Simulation summary

| Formula | Case | Theory | Remark | Result |
|---|---|---|---|---|
| ZnEt2 adsorbed on bare Ge(100), with buckled dimers (p(2×2)) | molecular adsorption, coverage 0.78 nm⁻² | r2SCAN+rVV10 | at best metastable, as a reacted form is lower in r2SCAN+rVV10 | net Bader charge of the adsorbate 0.04 e; adsorption-induced change in vacuum level, ΔE_vac -0.37 eV |
| gas-phase reaction Mo(NtBu)2(NMe2)2 + H2 → Mo(NtBu)2H(NMe2) + HNMe2 | - | ωB97M(2)//PBE0-D3(BJ) | not checked against measurements | reaction enthalpy at 298 K 47.5 kJ/mol |
| Al(CH3)2Cl + CH3 → Al(CH2)(CH3)Cl + CH4 (abstraction, gas phase) | - | PW6B95-D3(BJ)//ωB97X-D3(BJ) | - | enthalpy of reaction at 298 K -26.9 kJ/mol |
| Sc:Hf0.5Zr0.5O2 in the antipolar Pbca phase, 6.25 cation% Sc, with compensating V_O on 1.56% of O sites | Hf15Zr15Sc2O63 SQS supercell, one configuration, matched to the polar phase's (001) plane at -3% biaxial strain, own lowest-energy orientation | r2SCAN+rVV10 | - | CN_eff(Sc) 6.3; mean bond length around Sc 2.134 Å; CN_eff(Hf) 6.8; mean bond length around Hf 2.124 Å; CN_eff(Zr) 6.7; mean bond length around Zr 2.136 Å |